Calculations on SnSiC2 (space group P-4m2) with SCAN yield a ΔE$_{mix}$ vs. F$\bar{4}$3m SiC and F$\bar{4}$3m SnC of 110.7 meV per atom.